Calculated properties

- TiCr2 (space group Fd-3m), Cu substituting for Cr, 1 in 16: HSE06 substitutional energy 0.41 eV
- Zr2Pd9Ga (space group #123), tantalum at the zirconium position, on 1 of 4 sublattice sites: PET-OMAD-S (machine-learned potential) substitutional energy 1.27 eV